Simulation summary

Q: What does PBEsol on HSE06 geometries give for Ti on Hf's site next to interstitial O in monoclinic HfO2 (P21/c) (charge -1, spin 1/2, about C1 symmetry) (remark: this charge is never the stable one)?
A: The integrated spin density summed over all Hf sites is -0.02 electrons, the integrated spin density summed over all O sites is 1.02 electrons and the integrated spin density summed over all Ti sites is 0.00 electrons.